First-principles data

cassiterite (stannic oxide), gold atom occupying a tin lattice site (Au_Sn) by DD-RSH-CAM (remark: a lower state may be missing; a further charge may be stable) -> highest stable charge state 1 e, lowest stable net charge -1 e
Cl-doped SnO2 (P42/mnm, 1.56% of O sites substituted, 8.6×10²⁰ cm⁻³), periodically repeated neutral impurities of C2v symmetry, r2SCAN lattice of the pure host, spin-orbit coupling not included by LAK on r²SCAN geometries (remark: the same calculation in HSE06 missed its lab check; another form is close in energy, and other methods may prefer it) -> Fermi level relative to the valence band maximum 3.258 eV, increase in the optical gap ΔEg,opt 1.230 eV, electron effective mass from the plasma frequency 0.387 mₑ, ωp (unscreened) 1.75 eV
a Si dangling bond (backed by two Si and one O) near the interface of SiO2 on Si(001), 1.2 Å into the Si from interface 1, total charge 0, reaction: Si-H + H2O → Si-OH + H2 by DFT-r2SCAN (remark: one path at one site in one model; not checked against measurements) -> forward reaction barrier 1.31 eV
process HF + SiH(OH)(SiH3)(SnH3) → SiF(OH)(SiH3)(SnH3) + H2 in the aqueous phase, 1 M undissociated species in pure water, implicit solvent only by ωB97M-V/SMD//B3LYP-D4 (remark: checked against only a few measurements; the continuum hydrates HF too weakly) -> Gibbs free energy of reaction at 25 °C -108.0 kJ/mol, electronic reaction energy ΔE -103.9 kJ/mol
glassy InGaZnO4, O atom (bonded to 2 Ga and 1 Zn; 3.45 Å from the defect) at an O vacancy (charge 0; the missing O was bonded to 1 In and 3 Zn; nearest metals In at 1.5 Å, Zn at 2.0 Å, Zn at 2.1 Å, Zn at 2.2 Å and Ga at 3.9 Å) by HSE06 on r²SCAN geometries (remark: such values missed their lab check; a learned potential made the glass) -> ¹⁷O quadrupole coupling constant (C_Q) 5.33 MHz
a-InZnO (In:Zn = 1:2), Zn atom (bonded to 4 O at 1.98 to 2.06 Å), pristine structure from quench run 1 by r²SCAN with semicore states (remark: such values missed their lab check; a learned potential made the glass) -> nuclear quadrupole coupling constant C_Q of ⁶⁷Zn 20.1 MHz
the aqueous equilibrium [VOF3(OH)(H2O)]⁻ + HF ⇌ [VOF4(H2O)]⁻ + H2O by r²SCAN-D4/SMD//B3LYP-D4 with no outer waters (remark: not checked against measurements, and ωB97M-V/SMD's mean absolute error on binding constants is 8.1 log units) -> decimal logarithm of the equilibrium constant K at 25 °C 7.3
hydroxylated α-Al2O3(0001), with 5.1 terminal OH and 5.1 bridging OH per nm², etch step *Al + *OH + HF(g) → *Al-F + H2O(g) (HF turning OH into H2O), simulation cell with a 1.37 nm² cross-section parallel to the surface by r²SCAN+rVV10 -> length of the Al–F bond formed in the reaction, in the product geometry 1.65 Å
amorphous In-Ga-Zn-O (In:Ga:Zn = 1:1:2), Ga atom (bonded to 4 O; 3.98 Å from the defect) at interstitial H (charge +1; as a hydroxyl; nearest metals Zn at 2.4 Å, Zn at 2.6 Å, Zn at 2.9 Å, In at 2.9 Å and In at 3.4 Å) by HSE06 on r²SCAN geometries (remark: such values missed their lab check; a learned potential made the glass) -> ⁷¹Ga C_Q -10.1 MHz
an adatom of Hf on free-standing monolayer 1T-SnS2 by r²SCAN+rVV10+SOC (remark: such values missed their lab check) -> (2+/1+) double donor level above the valence band 0.83 eV, (2+/1+) double donor level below the conduction band 1.13 eV, defect level ε(+2/+1) with respect to the vacuum level -6.28 eV, (1−/2−) double acceptor level above the valence band 2.12 eV, (1−/2−) double acceptor level below the conduction band -0.17 eV, defect level ε(-1/-2) with respect to the vacuum level -4.99 eV
Si substituting for Ru at the coincidence interface of RuAl(110) with Ti-terminated TiN(111), 1 solute per 1.64 nm², 13:21 surface unit cell match, twist angle 11.3°, TiN strain 1.7% and -1.2% by RPBE (remark: the same calculation in r2SCAN missed its lab check; an idealized interface, with no sites tried inside the TiN; the conductor would break within itself first) -> Rice-Wang change in work of separation per solute atom, solute on the RuAl fracture surface (negative if embrittling) -0.95 eV
interstitial Cl in amorphous In-Ga oxide (In:Ga = 2:1), charge -1, as a chloride ion, with Cl bonded to Ga at 2.51 Å by DFT-r2SCAN (remark: a learned potential made the glass) -> highest harmonic frequency from a partial Hessian of the defect atoms only 259 cm^-1, AIM charge q(Cl) of that atom -0.72 e
gas-phase reaction Sb(NMe2)3 + H2O → Sb(NMe2)2(OH) + HNMe2 by transition-state theory on ωB97M(2)//PBE0-D3(BJ) (remark: not checked against measurements; the barrier from the reactants' complex may be much higher) -> log10(k_obs/s⁻¹) under pseudo-first-order conditions, 100 Pa co-reactant, 200 °C -0.5, log10(k_obs/s⁻¹) under pseudo-first-order conditions, 100 Pa co-reactant, 300 °C 0.0, log10(k_obs/s⁻¹) under pseudo-first-order conditions, 100 Pa co-reactant, 400 °C 0.4
bare CoSi2(111), ending in a Si-Co-Si trilayer, P atom (bonded to 3 H, and to Co of the surface) of intact adsorbed PH3, coverage 0.91 per nm² by r²SCAN on r²SCAN+rVV10 geometries -> net Bader charge of the phosphorus atom in the ground state 1.55 e, final-state Bader charge of P, including the core-hole charge 0.18 e, adsorbate Bader electron gain in the core-hole state (overstates charge transfer) 0.78
single-atom Au adsorbate on free-standing puckered GeS monolayer by rev-vdW-DF2 (remark: not checked against measurements) -> binding energy of the free neutral atom to the sheet (positive if bound) 1.66 eV
Al7ScN8 in Cm, sodium interstitial defect (Na_i), atomically ordered alloy by r²SCAN with HSE06 band edges (remark: a lower state may be missing; a further charge may be stable) -> highest stable charge state 1 e, lowest stable net charge 0.00 e